First-principles data

[HSE06] Au2Ga2Sn in P63/mmc, (0001) surface, 19.1 Å film (remark: doubtful): density of electronic states g(E) within roughly 0.2 eV on either side of the Fermi level = 0.292 states/eV per atom
[HSE06] omega-Ti(10-11) slab, 11.4 Å thick film: density of electronic states g(E) within roughly 0.2 eV on either side of the Fermi level = 0.745 states/eV per atom
[r2SCAN+SOC] Au3Ba4 in P-1: density of electronic states g(E) within roughly 0.2 eV on either side of the Fermi level = 0.711 states/eV per atom
[AM05] Mn2Bi3, (0001) film, about 9 Å thick, with Cr for the outermost Mn: density of electronic states g(E) within roughly 0.2 eV on either side of the Fermi level = 0.787 states/eV per atom, spin polarization near EF = 11.20 %, highest spin moment of any atom = 4.336 Bohr magnetons